Calculated properties

rhombohedral tungsten disulfide, sheet, 1-layer slab | HSEsol | calculated E_g (direct) 2.308 eV [experiment: bulk WS2 (3R, R3m): smallest direct gap 2.06 eV (77 K, A exciton transition energy, exciton binding not added)]
half-Heusler TiPtGe in F-43m, Ta(Ge) defect, sublattice concentration 1/8 | mBJ | calculated largest gap near E_F 0.419 eV | calculated HOMO-LUMO gap 0.000 eV
(10-10)-oriented barium oxide surface in P63/mmc, 15.6 Å thick layer | SevenNet-l3i5 (machine-learned potential) | surface energy σ 0.4 J/m2
Ba3Sc2ZrO9 in P-3m1, Mg substituting for Sc, 25% Mg | r²SCAN | DOS within ~0.4 eV of E_F 0.898 states/eV per atom